Simulation summary

HSE06 with spin–orbit coupling gives free carriers (electrons) in BaZnOS in Cmcm a maximum power factor divided by relaxation time at 600 K with a Seebeck coefficient magnitude of at least 100 μV/K of 11 ×10¹⁰ W/(m K² s).

HSE06 with spin–orbit coupling predicts that free carriers (electrons) in La$_3$Ta$_2$N$_5$Se$_2$ in I4/mmm has a largest ratio of power factor to scattering time at 300 K of 4.8 ×10¹⁰ W/(m K² s), a largest ratio of power factor to scattering time at 600 K of 8.7 ×10¹⁰ W/(m K² s) and a largest ratio of power factor to scattering time at 900 K of 21 ×10¹⁰ W/(m K² s).

r2SCAN with spin–orbit coupling gives p-type carriers in ordered Ba$_{1.5}$Sr$_{0.5}$SiO$_4$ in P$\bar{3}$m1 a largest ratio of power factor to scattering time at 300 K of 15 ×10¹⁰ W/(m K² s), a largest ratio of power factor to scattering time at 600 K of 20 ×10¹⁰ W/(m K² s) and a largest ratio of power factor to scattering time at 900 K of 20 ×10¹⁰ W/(m K² s).

r2SCAN with spin–orbit coupling predicts that holes in α-Bi2O2(SeO3) in Aem2 has a largest ratio of power factor to scattering time at 300 K of 6.6 ×10¹⁰ W/(m K² s), a largest ratio of power factor to scattering time at 600 K of 8.6 ×10¹⁰ W/(m K² s) and a largest ratio of power factor to scattering time at 900 K of 9.1 ×10¹⁰ W/(m K² s).

r2SCAN with spin–orbit coupling predicts that electrons in SnTe2S6 in C2/m (remark: The undoped crystal's own electrons and holes change the coefficient by 10 μV/K or more up to 10¹⁹ per cm³ at 900 K, and the second set's often at heavier doping and lower temperature too. Those values hang on the gap, and on giving electrons and holes the same relaxation time. r2SCAN usually makes a gap too narrow. HSE06 gives these bands a gap of 1.13 eV) has a largest ratio of power factor to scattering time at 300 K of 6.0 ×10¹⁰ W/(m K² s), a largest ratio of power factor to scattering time at 600 K of 19 ×10¹⁰ W/(m K² s) and a largest ratio of power factor to scattering time at 900 K of 33 ×10¹⁰ W/(m K² s).

r2SCAN with spin–orbit coupling predicts that p-type carriers in beta-MoSi$_2$ in P6$_2$22 (remark: The undoped crystal's own electrons and holes change the coefficient by 10 μV/K or more up to 10¹⁹ per cm³ at 300 K, up to 10²⁰ at 600 K and up to 10²⁰ at 900 K, and the second set's often at heavier doping and lower temperature too. Those values hang on the gap, and on giving electrons and holes the same relaxation time. HSE06 gives these bands a gap of 0.54 eV) has a largest ratio of power factor to scattering time at 300 K of 8.6 ×10¹⁰ W/(m K² s), a largest ratio of power factor to scattering time at 600 K of 27 ×10¹⁰ W/(m K² s) and a largest ratio of power factor to scattering time at 900 K of 52 ×10¹⁰ W/(m K² s).

HSE06 with spin–orbit coupling predicts that free carriers (electrons) in Zn$_3$Te$_2$Se in Cc has a maximum power factor divided by relaxation time at 600 K with a Seebeck coefficient magnitude of at least 100 μV/K of 3.8 ×10¹⁰ W/(m K² s).

r2SCAN with spin–orbit coupling predicts that free carriers (electrons) in ordered Mg$_{0.75}$Cd$_{0.25}$S in P$\bar{4}$3m has a largest ratio of power factor to scattering time at 300 K of 2.1 ×10¹⁰ W/(m K² s), a largest ratio of power factor to scattering time at 600 K of 5.7 ×10¹⁰ W/(m K² s) and a largest ratio of power factor to scattering time at 900 K of 10 ×10¹⁰ W/(m K² s).

HSE06 with spin–orbit coupling gives free carriers (electrons) in InGaSnF$_6$ in P3m1 a maximum power factor divided by relaxation time at 300 K with a Seebeck coefficient magnitude of at least 100 μV/K of 4.5 ×10¹⁰ W/(m K² s) and a maximum power factor divided by relaxation time at 600 K with a Seebeck coefficient magnitude of at least 100 μV/K of 18 ×10¹⁰ W/(m K² s).

HSE06 with spin–orbit coupling gives p-type carriers in cubic double perovskite Sr$_2$AlTaO$_6$ a largest ratio of power factor to scattering time at 300 K of 32 ×10¹⁰ W/(m K² s), a largest ratio of power factor to scattering time at 600 K of 68 ×10¹⁰ W/(m K² s) and a largest ratio of power factor to scattering time at 900 K of 91 ×10¹⁰ W/(m K² s).

HSE06 with spin–orbit coupling predicts that free carriers (electrons) in Na$_2$CuP in Cmcm has a maximum power factor divided by relaxation time at 300 K with a Seebeck coefficient magnitude of at least 100 μV/K of 4.7 ×10¹⁰ W/(m K² s) and a maximum power factor divided by relaxation time at 600 K with a Seebeck coefficient magnitude of at least 100 μV/K of 28 ×10¹⁰ W/(m K² s).

HSE06 with spin–orbit coupling predicts that free carriers (electrons) in K$_2$Mg(CO$_3$)$_2$·4H$_2$O in P2$_1$/c has a largest ratio of power factor to scattering time at 300 K of 3.2 ×10¹⁰ W/(m K² s), a largest ratio of power factor to scattering time at 600 K of 9.0 ×10¹⁰ W/(m K² s) and a largest ratio of power factor to scattering time at 900 K of 15 ×10¹⁰ W/(m K² s).